Calculated properties

Compound, Space group, Theory, Remark, Result
RuHf16Zn15O48 (011) surface, No. 1, DFT-r2SCAN, perhaps lowered by a distortion, surface energy 1.57 J/m²
Mg31Pd2Zr15O64, Pm, DFT-HSE06, -, calculated band gap with spin-orbit coupling 2.29 eV
ScCuBaRaO3Te, No. 99, r2SCAN+rVV10, -, density 5.96 g/cm³; energy above competing phases 191 meV/atom; cohesive energy 5.35 eV/atom
NiPd2, P-3m1, DFT-r2SCAN, -, bulk modulus 179 GPa